| Crystal | Space group | Case | Method | Result |
|---|---|---|---|---|
| InAlTe2 | R-3m | - | r²SCAN | resistivity times mean free path, ρλ (in the basal plane) 56.89 10⁻¹⁶ Ω m²; resistivity times mean free path, ρλ (along c) 37.78 10⁻¹⁶ Ω m² |
| Ir2CuAl | P4mm | on the lattice of Ag2CuAl | PBEsol | resistivity times mean free path, ρλ (in the basal plane) 7.122 10⁻¹⁶ Ω m²; resistivity times mean free path, ρλ (along c) 37.45 10⁻¹⁶ Ω m² |
| MoNbAl2 | P4/mmm | - | r2SCAN+rVV10 | resistivity times mean free path, ρλ (in the basal plane) 7.633 10⁻¹⁶ Ω m²; resistivity times mean free path, ρλ (along c) 8.749 10⁻¹⁶ Ω m² |
| Hf₃Ni₂Ga | P4/mmm | - | PBEsol | resistivity times mean free path, ρλ (in the basal plane) 11.25 10⁻¹⁶ Ω m²; resistivity times mean free path, ρλ (along c) 17.03 10⁻¹⁶ Ω m²; Poisson's ratio (Hill average) 0.351; longitudinal speed of sound in a polycrystal 4.122 km/s; transverse speed of sound in a polycrystal 1.977 km/s; elastic Debye temperature 261.3 K |